First-principles data

Compound & System & Functional & Remark & Initial-state O 1s binding-energy shift (relative to its element's mean in the defect-free film) [eV] & Initial-state O 1s binding-energy shift (relative to the same atom without the defect) [eV] \\
\hline
InGaZnO$_4$ in the amorphous state & O atom (of a hydroxyl; neighbours Zn at 2.00 Å (which has 5 O), Zn at 2.07 Å (4 O), In at 2.16 Å (6 O); H at 0.994 Å; 0.99 Å from the defect) at interstitial H (charge +1; as a hydroxyl; nearest metals Zn at 2.3 Å, Zn at 2.4 Å, Zn at 2.5 Å, In at 2.5 Å and In at 2.7 Å) & r²SCAN & not checked against measurements; a learned potential made the glass; without the cell's charged background, about 0.2 eV higher per unit of positive charge; with the core hole its sign may differ & 0.61 & 1.28 \\